DFT results

pristine GaN (10-10) facet, surface N atom (bonded to 3 Ga, and to Hf of the adsorbate; 0.1 Å above the adsorbate-free surface's top heavy atom; one of 2 alike) beside the adsorbed product of the step HfCl4 → HfCl3* + Cl*, at a coverage of 1.01/nm² by r²SCAN ΔSCF on r²SCAN+rVV10 geometries (remark: its lab check passed, but had no case like this; the product may have lower forms) => N 1s core-electron binding energy (CEBE) from the adsorbate-free substrate's vacuum level on a scale anchored to one measured line 401.77 eV, N 1s core-level shift with respect to the substrate line -0.02 eV, initial-state term of ΔEB(N 1s) relative to the substrate line -0.04 eV, final-state relaxation term in BE(N 1s) − BE(substrate N 1s) 0.02 eV
clean Cu(111), N atom (bonded to 2 C and Si, and to Cu of the surface; one of 2 alike) of intact adsorbed SiMe2(NMe2)2, at a coverage of 1.14/nm² by RPBE ΔSCF on r²SCAN+rVV10 geometries (remark: its lab check passed, but had no case like this; the hole is probably overscreened in this small cell) => N 1s core-level binding energy relative to EF (calibrated against one experimental peak) 399.42 eV
pristine MgO (100) facet, N atom (bonded to 2 C and Hf) of intact adsorbed Hf(NMe2)4, at a coverage of 0.71/nm² by HSE06 ΔSCF on r²SCAN+rVV10 geometries (remark: its lab check passed, but had no case like this) => N 1s core-electron binding energy (CEBE) from the adsorbate-free substrate's vacuum level on a scale anchored to one measured line 401.91 eV
(-111)-oriented monoclinic ZrO2 after surface hydroxylation (4.5 × 10¹⁴ OH/cm² in bridging sites), N atom (in C6H18N3O3Zr; bonded to 2 C and Zr, and to Zr of the surface; one of 2 alike) of the adsorbed product of the step O-Zr(NMe2)3* + O3 → O-Zr(NMe2)2(NMeCH2-OOOH)* (earlier: Zr(NMe2)4 binds at O-H and loses NMe2 as HNMe2), at a coverage of 0.75/nm² by PBEsol ΔSCF on r²SCAN+rVV10 geometries (remark: its lab check passed, but had no case like this; the product may have lower forms) => N 1s core-electron binding energy (CEBE) from the adsorbate-free substrate's vacuum level on a scale anchored to one measured line 402.94 eV
pristine AlN (10-10) facet, surface N atom (bonded to H and 3 Al; 0.1 Å above the adsorbate-free surface's top heavy atom) beside reacted acetylacetone (enol) (split into C5H7O2 (on Al and N) and H (on N)), at a coverage of 1.08/nm² by r²SCAN ΔSCF on r²SCAN+rVV10 geometries (remark: its lab check passed, but had no case like this; other products may be lower) => N 1s core-electron binding energy (CEBE) from the adsorbate-free substrate's vacuum level on a scale anchored to one measured line 402.33 eV, N 1s core-level shift with respect to the substrate line 1.22 eV, initial-state term of ΔEB(N 1s) relative to the substrate line 0.51 eV, final-state relaxation term in BE(N 1s) − BE(substrate N 1s) 0.71 eV
pristine TiN (100) facet, surface N atom (bonded to 5 Ti, and to Hf of the adsorbate; 0.3 Å above the adsorbate-free surface's top heavy atom) beside intact adsorbed HfCp(NMe2)3, at a coverage of 0.86/nm² by PBEsol ΔSCF on r²SCAN+rVV10 geometries (remark: its lab check passed, but had no case like this) => N 1s core-level binding energy relative to EF (calibrated against one experimental peak) 397.53 eV, N 1s core-level shift with respect to the substrate line 0.10 eV
F-terminated m-HfO2(-111) (18.3 F nm⁻²), N atom (bonded to 2 C and Hf, and to Hf of the surface; N-C 1.48 to 1.49 Å, N-Hf 2.35 Å, N-surface Hf 2.16 Å) of intact adsorbed Hf(NMe2)4, at a coverage of 0.76/nm² by PBEsol ΔSCF on r²SCAN+rVV10 geometries (remark: its lab check passed, but had no case like this; the surface is metastable, as it has a lower form; a bond of the surface opens) => N 1s core-electron binding energy (CEBE) from the adsorbate-free substrate's vacuum level on a scale anchored to one measured line 405.50 eV
surface-hydroxylated (0001) α-Al2O3 (areal density of bridging OH = 15.3 nm⁻²), N atom (bonded to H, and to O of the surface; accepting 2 H bonds from O) of intact adsorbed NH, at a coverage of 0.73/nm² by PBEsol ΔSCF on r²SCAN+rVV10 geometries (remark: at best metastable, as a reacted form is lower; less sure, as electrons probably drifted into a level that the hole pulls down) => N 1s core-electron binding energy (CEBE) from the adsorbate-free substrate's vacuum level on a scale anchored to one measured line 402.25 eV
bare RuAl(110), N atom (bonded to 2 C and Sn, and to Ru of the surface; one of 2 alike) of intact adsorbed Sn(NMe2)4, coverage 1.00 per nm² by PBEsol ΔSCF on r²SCAN+rVV10 geometries (remark: its lab check passed, but had no case like this; partly dissociated, with a bond stretched by over 18%; at best metastable, as a reacted form is lower) => N 1s core-level binding energy relative to EF (calibrated against one experimental peak) 398.02 eV
amorphous Si3N4 with 4.3 NH2 and 4.3 NH per nm², surface N atom (bonded to H and Si, and to O of the adsorbate; 0.6 Å below the adsorbate-free surface's top heavy atom) beside adsorbed atomic O, coverage 0.86 per nm² by r²SCAN ΔSCF on r²SCAN+rVV10 geometries (remark: its lab check passed, but had no case like this; one small patch, and a learned potential made the glass; the surface is metastable, as it has a lower form; a bond of the surface opens; less sure, as electrons probably drifted into a level that the hole pulls down) => N 1s core-electron binding energy (CEBE) from the adsorbate-free substrate's vacuum level on a scale anchored to one measured line 403.21 eV, N 1s core-level shift with respect to the substrate line 2.19 eV, final-state relaxation term in BE(N 1s) − BE(substrate N 1s) 0.54 eV
hydroxylated wz-ZnO(0001) (5.6 μ-OH nm⁻²), N atom (in C6H18HfN3; bonded to 2 C and Hf) of the adsorbed product of the step O-H* + Hf(NMe2)4 → O-Hf(NMe2)3* + HNMe2, at a coverage of 0.92/nm² by r²SCAN ΔSCF on r²SCAN+rVV10 geometries (remark: its lab check passed, but had no case like this; the slab has an unscreened polarization field; the slab's own field lowers the top's lines by roughly 0.2 eV against the substrate's; the product may have lower forms) => N 1s core-electron binding energy (CEBE) from the adsorbate-free substrate's vacuum level on a scale anchored to one measured line 401.09 eV
clean Mo(110), N atom (bonded to 2 C and Zr) of intact adsorbed Zr(NMe2)4, at a coverage of 0.89/nm² by PBEsol ΔSCF on r²SCAN+rVV10 geometries (remark: its lab check passed, but had no case like this; the hole is probably overscreened in this small cell; a charge-transfer final state, so the main line may lie higher) => N 1s core-level binding energy relative to EF (calibrated against one experimental peak) 398.33 eV
gaseous diisopropylamine (HNiPr2), N atom (bonded to H and 2 C), isolated molecular species by PBEsol ΔSCF on r²SCAN+rVV10 geometries => N 1s binding energy (referenced to the vacuum level, calibrated to one measured line) 404.23 eV, XPS chemical shift of N 1s vs. N bonded to 3 H in NH3(g) -1.29 eV
bare Rh(111), N atom (bonded to 2 C and Si, and to Rh of the surface) of intact adsorbed SiMe3(NMe2), coverage 1.01 per nm² by PBEsol ΔSCF on r²SCAN+rVV10 geometries (remark: its lab check passed, but had no case like this) => N 1s core-level binding energy relative to EF (calibrated against one experimental peak) 399.31 eV
amorphous Al2O3 sandwiched between TaN(001) electrodes, N atom (bonded to 1 Al at 1.76 Å and 4 Ta at 2.13 to 2.33 Å; 0.7 Å outside the electrode's outer plane) in a stack by LAK ΔSCF on r²SCAN geometries (remark: atoms' shifts narrowly missed their lab check; one small model of the interface; the stack has a lower, rebuilt form) => N 1s core-level binding energy referenced to EF and calibrated against one experimental peak 397.61 eV, N 1s chemical shift from the mean binding energy in the electrode interior -0.35 eV
clean Ir(111), N atom (bonded to N, and to Ir of the surface) of intact adsorbed N2O, at a coverage of 0.98/nm² by PBEsol ΔSCF on r²SCAN+rVV10 geometries (remark: at best metastable, as a reacted form is lower) => N 1s core-level binding energy relative to EF (calibrated against one experimental peak) 397.60 eV
hydroxylated α-cristobalite SiO2(101) (single silanols, 4.9 OH/nm²), N atom (in C6H19GaN3; bonded to H, 2 C and Ga; donating an H bond to O) of reacted Ga(NMe2)3 (turned into C6H19GaN3 (with H from the slab, on O)), at a coverage of 0.61/nm² by PBEsol ΔSCF on r²SCAN+rVV10 geometries (remark: its lab check passed, but had no case like this; other products may be lower) => N 1s core-electron binding energy (CEBE) from the adsorbate-free substrate's vacuum level on a scale anchored to one measured line 406.41 eV
amorphous HfO2 between TaN(001) electrodes, N atom (bonded to 1 Hf at 2.08 Å and 4 Ta at 2.13 to 2.27 Å; 0.7 Å outside the electrode's outer plane) in a stack by PBEsol ΔSCF on r²SCAN geometries (remark: atoms' shifts narrowly missed their lab check; one small model of the interface) => N 1s core-level binding energy referenced to EF and calibrated against one experimental peak 397.51 eV, N 1s chemical shift from the mean binding energy in the electrode interior -0.65 eV, N 1s XPS shift (initial-state part, referenced to the average peak position inside the electrode) -0.86 eV, core-hole screening contribution to the N 1s binding energy shift from the average line position inside the electrode 0.21 eV
GaAs(110) with one OH on each surface Ga atom and one H on each surface As atom, N atom (in C6H18HfN3; bonded to 2 C and Hf; accepting an H bond from O; one of 3 alike) of the adsorbed product of the step O-H* + Hf(NMe2)4 → O-Hf(NMe2)3* + HNMe2, at a coverage of 0.74/nm² by HSE06 ΔSCF on r²SCAN+rVV10 geometries (remark: its lab check passed, but had no case like this; the surface is metastable, as it has a lower form; the product may have lower forms) => N 1s core-electron binding energy (CEBE) from the adsorbate-free substrate's vacuum level on a scale anchored to one measured line 402.44 eV
4H-SiC(0001), with one OH on each top Si atom, N atom (in C8H26N4Zr; bonded to H, 2 C and Zr; donating an H bond to O; one of 2 alike) of reacted Zr(NMe2)4 (turned into C8H26N4Zr (with H2 from the slab, on O)), coverage 1.02 per nm² by PBEsol ΔSCF on r²SCAN+rVV10 geometries (remark: its lab check passed, but had no case like this; an idealized termination; other products may be lower) => N 1s core-electron binding energy (CEBE) from the adsorbate-free substrate's vacuum level on a scale anchored to one measured line 403.88 eV
Si(100)-(2×1) with every dimer capped by one OH and one H, the OH groups aligned on one side of the row, N atom (in C2H6N; bonded to 2 C, and to Si of the surface) of reacted Sn(NMe2)4 (split into C6H19N3Sn (with H from the slab, on Si) and C2H6N (on Si)), at a coverage of 0.85/nm² by HSE06 ΔSCF on r²SCAN+rVV10 geometries (remark: its lab check passed, but had no case like this; other products may be lower) => N 1s core-electron binding energy (CEBE) from the adsorbate-free substrate's vacuum level on a scale anchored to one measured line 403.01 eV
clean (010)-oriented NiSi surface (Pnma convention, b shorter than a and c), N atom (bonded to 2 C, and to Si of the surface) of intact adsorbed pyridine, at a coverage of 0.89/nm² by r²SCAN ΔSCF on r²SCAN+rVV10 geometries (remark: its lab check passed, but had no case like this; the thin slab distorts; the surface is metastable, as it has a lower form) => N 1s core-level binding energy relative to EF (calibrated against one experimental peak) 398.88 eV
Si-terminated bare CoSi2(111) surface (outermost trilayer Si-Co-Si), N atom (bonded to N, and to Co of the surface) of intact adsorbed N2, at a coverage of 0.91/nm² by PBEsol ΔSCF on r²SCAN+rVV10 geometries (remark: its lab check passed, but had no case like this) => N 1s core-level binding energy relative to EF (calibrated against one experimental peak) 400.47 eV
amorphous Al2O3 on amorphous InGaZnO4, added N atom (bonded to 1 O at 1.54 Å, 1 Al at 1.87 Å, 1 Ga at 2.05 Å and 1 In at 2.26 Å; at the interface) at an O vacancy with added NH (charge +2; 1.4 Å into the amorphous InGaZnO4 from the interface) in a stack by HSE06 ΔSCF (remark: atoms' shifts narrowly missed their lab check; one small model of the interface; includes a wider rearrangement of the stack; the passivant doesn't stay bonded at the defect) => N 1s photoelectron binding energy Eb (from the a-InGaZnO4 valence-band top, scale anchored to one experimental line) 396.63 eV